Calculated properties

Within HSE06 ΔSCF on r²SCAN+rVV10 geometries, a surface Hf atom (bonded to 6 O, and to F of the adsorbate; 1.1 Å below the adsorbate-free surface's top heavy atom) beside intact adsorbed HF on hydroxyl-covered monoclinic HfO2(001) with a bridging OH density of 7.6 × 10¹⁴ cm⁻² (adsorbed at a surface density of 0.95 × 10¹⁴ per cm²) (remark: its lab check passed, but had no case like this; at best metastable, as a reacted form is lower; less sure for a transition metal in a compound) is found to have a core-level Hf 4f7/2 binding-energy shift (relative to the substrate's own line) of 0.24 eV.